crystal & space group & system & method & remark & initial-state part of the Ge 2p shift (relative to the perfect crystal) [eV] \\
\hline
diamond-cubic Ge & Fd-3m & Pd on Ge's site, at the measured lattice, charge 0, atom: Ge with 1 Pd at 2.41 Å and 3 Ge at 2.45 to 2.48 Å, 2.4 Å from the defect & r2SCAN ΔSCF & such values missed their lab check; the ground state's spin is unsure; one k-point can split like atoms by about 0.3 eV & -0.02 \\